{"compound": "monoclinic CoPt2Mg", "space_group": "C2/m", "method": "rev-vdW-DF2", "net moment [μB/atom]": 0.52}
{"compound": "tetragonal Fe3N2", "space_group": "I4/mmm", "system": "under uniaxial strain of +1.5% in the [100] direction", "method": "GGA-PBEsol", "remark": "not the ground state", "net moment [μB/atom]": 0.00}